With r2SCAN, we obtain for MnPt5P [P4/mmm] a compression modulus of 227 GPa. Calculations on Gd2V2O7 [Fd-3m] with r²SCAN+U yield a compression modulus of 204 GPa.